Compound, Symmetry, System, experiment, Theory, Result
NbSSe, -, two-dimensional (2D) nanosheet, -, DFT-PBE, mean density of states in a window of roughly ±0.2 eV centred on EF 0.933 states/eV per atom; mean in-plane stiffness (2D Young's modulus) 85.54 N/m
Zr2TaNbN4, P-6m2, "+1.5% biaxial strain in the (11-20) plane, other dimensions held", -, LDA+SOC, mean density of states in a window of roughly ±0.2 eV centred on EF 0.392 states/eV per atom
fcc Fe, Fm-3m, -, "ordered moment 0.7 μB (γ, for Fe, neutron diffraction)", DFT-r2SCAN, mean density of states in a window of roughly ±0.2 eV centred on EF 0.813 states/eV per atom; average electron speed at the Fermi level 4.354 10⁵ m/s; near-EF spin polarization -68.31 %; largest local magnetic moment (spin contribution) 2.864 Bohr magnetons
ZrRe2O8, -, two-dimensional (2D) nanosheet, -, revPBE, mean density of states in a window of roughly ±0.2 eV centred on EF 0.412 states/eV per atom
RuWCN, P-6m2, at 12 GPa, -, DFT-PBE, mean density of states in a window of roughly ±0.2 eV centred on EF 0.626 states/eV per atom
Zr2TiNiSi4, No. 6, -, -, PW91, mean density of states in a window of roughly ±0.2 eV centred on EF 0.507 states/eV per atom
gamma-nickel, -, -, "shear modulus 80 GPa, Young's modulus 200 GPa (fcc), C11 250 GPa (298 K)", DFT-r2SCAN, mean density of states in a window of roughly ±0.2 eV centred on EF 1.271 states/eV per atom; average electron speed at the Fermi level 3.461 10⁵ m/s; near-EF spin polarization -78.00 %; polycrystalline shear modulus in the Voigt-Reuss-Hill approximation 101.8 GPa; isotropic Young's modulus in the Voigt–Reuss–Hill (VRH) scheme 263.4 GPa; elastic stiffness coefficient c11 299.3 GPa
Ru7Pt, No. 229, at the lattice parameters of Ru7Co, -, LDA (VWN), mean density of states in a window of roughly ±0.2 eV centred on EF 1.962 states/eV per atom